Formula & Space group & System & Functional & Remark & Result \\
\hline
Y2Pt & Pnma, #62 & (100) in-plane biaxial strain of -1% & PET-MAD-S 1.6 (machine-learned potential) & - & E_strain 1.730 meV/atom; average in-plane stress (σ_xx + σ_yy)/2 (tensile > 0) -1.119 GPa \\
CdHg2Te3 & P-3m1 & - & PBEsol & - & formation energy per atom -0.1 eV atom⁻¹ \\
NpBr3 & P6_3/m, #176 & - & PBEsol+U & - & highest spin magnetic moment among all atomic sites 4.053 μB \\
NbMoCN & P3m1, #156 & - & PET-OMat-S (machine-learned potential) & - & G_VRH 194.1 GPa; Young's modulus (Voigt–Reuss–Hill average) 483.0 GPa; elastic stiffness constant C11 533.2 GPa; elastic stiffness constant C12 180.6 GPa; elastic stiffness constant C13 180.5 GPa; elastic stiffness constant C33 709.0 GPa \\
Al4NP2Sb & P3m1 & - & PET-OMat-S (machine-learned potential) & without LO-TO splitting & ω_max(Γ) 683 cm^-1 \\
VRu & Imma, #74 & - & BEEF-vdW & doubtful: it includes the strain energy of another functional's geometry & formation energy per atom -0.2 eV atom⁻¹ \\
ZrPt3Ge2Si2 & Pm & on the lattice of ZrNi3Ge2Si2 & r²SCAN & - & mean nearest-neighbor separation 2.446 angstrom; average Pt-site bond length (first coordination sphere) 2.593 angstrom \\
Pt7In & Fm-3m & - & r²SCAN & doubtful & mean density of states in a window of roughly ±0.2 eV centred on E_F 1.044 states/eV per atom \\